Computed values

Cs2PbTe2 (space group Ibam) by HSE06 hybrid DFT => calculated E_g (direct) 2.16 eV, calculated E_g^SOC 1.80 eV
In2TeS2 (space group Cmc21, #36) by r2SCAN+rVV10 => closest approach in energy of the next band to the lowest conduction band in the vicinity of the CBM 0.81 eV, lightest principal electron mass 0.15 m_e, heaviest principal electron mass 0.28 m_e, magnitude of the exchange splitting of the conduction band edge 0.00 eV, energy of the next band above the CBM at the same k-point, relative to the CBM 0.89 eV, minimum VB1–VB2 splitting over states near the VBM 0.07 eV